{"formula": "aqueous [Co(C3H4N2)2(H2O)4]²⁺", "case": "octahedral, quartet, ligand bound by 2 ring N, protonated at ring N ×2; ligand, in any protonation state: imidazole", "xc": "B3LYP-D4/C-PCM with no outer waters", "shortest bond length from Co to the ligand's ring N [Å]": 2.073, "longest bond length from Co to the ligand's ring N [Å]": 2.086, "minimum Co–O(H2O) bond distance [angstrom]": 2.152, "maximum Co–O(water) bond length [angstrom]": 2.190}